compound	symmetry	case	method	result
Al5Ni2Zr	I4/mmm	(100) facet, slab thickness = 4.0 Å	r²SCAN	work function 4.33 eV
KNa2O4V	I-42m	(100) facet, slab thickness = 5.7 Å	HSE06	ionization energy 6.64 eV
AlNiP	F-43m	(110) facet, slab thickness = 11.5 Å	PBEsol	density of states within about 0.2 eV of the Fermi level 0.206 states/eV per atom
S2Sb	-	Se_S center (next to 1 Sb) in a sheet, substitution level 1/20	r²SCAN	ionization energy 5.02 eV